Simulation summary

Within GGA-PBEsol, Ba6O5F [C2/m] is found to have an elastic Debye temperature θD of 288.0 K.
Within rVV10, a sheet of WSTe [Pmma] (2 layers) is found to have a VBM depth below vacuum of 4.96 eV.
Within r²SCAN, a V_Bi^{0} center in monoclinic Bi2CaO8Ru [#10] (24 atoms per supercell) is found to have a DOS within ~0.4 eV of EF of 0.325 states/eV per atom.
Within r2SCAN+rVV10, a V_Zr^{0} center in triclinic Pd3Te10Zr2 [#2] (30 atoms per supercell) is found to have a DOS within ~0.4 eV of EF of 0.445 states/eV per atom.
Within rev-vdW-DF2, Nb substituting for V in VTe2H [R3m] (1 in 13) (remark: doubtful: it includes the strain energy of another functional's geometry) is found to have a substitution energy E_sub of -0.80 eV.
KAgReBr6 [P312] was studied in GGA-PBEsol, where its cell volume per atom equals 32.6 Å³ per atom.
tetragonal Au2GdSi2 [#139] was studied in r²SCAN, where its magnetization M equals 1.40 μB per atom.
The (010) surface of orthorhombic ordered PtGe0.5Si0.5 [#26] (12.0 Å slab) was studied in r²SCAN, where its surface energy σ equals 1.88 J m-2.